Formula & Space group & Case & Functional & Remark & E_f [eV per atom] \\
\hline
AuSi4P2 & C2/m & - & SG4 & - & -0.01 \\
Al3CuCo3 & R3m & - & DFT-HSE06 & doubtful: it includes the strain energy of another functional's geometry & -0.09 \\
Cd3Sn2S3Te2 & R3m & - & DFT-r2SCAN & doubtful: it includes the strain energy of another functional's geometry & -0.44 \\
Cu5Pt2Al & C2/m & - & DFT-r2SCAN & doubtful: it includes the strain energy of another functional's geometry & -0.33 \\
AlRhMg2 & P63/mmc & - & RPA@r²SCAN & - & -0.48 \\
ZrTiTa2Hf4Ge4 & Pmm2 & - & MACE-MPA-0 (machine-learned potential) & - & -0.37 \\
MgBi2Te4 & R-3m & - & r²SCAN+rVV10 & - & -0.47 \\
In6BSb7 & R3 & - & DFT-PBEsol & - & 0.04 \\
Zn5Cd & P-62m & - & PET-OMat-S (machine-learned potential) & - & 0.04 \\
Rh4MnZr5 & P4/mmm & - & r²SCAN+rVV10 & - & -0.66 \\
ZnRh5Fe4 & P4/mmm & - & DFT-PBEsol & - & -0.07 \\
Cu6Si2O7 & P2/c & - & optB88-vdW & doubtful: it includes the strain energy of another functional's geometry & -1.29 \\
V2Cu3Ni3 & Pmmm & - & DFT-PBEsol & - & 0.09 \\
Au3Zr2Y & P4/mmm & - & DFT-r2SCAN & - & -0.64 \\
CdTl2Te2 & P21/m & - & OFR2 & doubtful: it includes the strain energy of another functional's geometry & -0.26 \\
SrLiTeF & P4/nmm & - & DFT-PBEsol & - & -2.32 \\
FeMn3Y2Si4 & P-4m2 & - & DFT-PBEsol & - & -0.70 \\
CuFeO3 & R-3 & - & DFT-PBEsol & - & -1.03 \\
Al2Ga3InAs2Sb4 & P1 & P1 atomic arrangement with 43% mixed pairs & PET-MAD-S 1.6 (machine-learned potential) & - & -0.30 \\
Zn2Rh3Lu3Mg & Amm2 & - & PET-MAD-S 1.6 (machine-learned potential) & - & -0.74 \\
AlPtTcTi & F-43m & - & DFT-PBEsol & - & -0.85 \\
ordered PbSnMg0.5Cd0.5Te3 & C2 & - & optB88-vdW & doubtful: it includes the strain energy of another functional's geometry & -0.44 \\
Ga2TeSe & P-6m2 & P-6m2 order with 0% unlike pairs & rev-vdW-DF2 & - & -0.42 \\
ZnK2GeSe4 & P4/nbm & - & SevenNet-0 (machine-learned potential) & - & -0.84 \\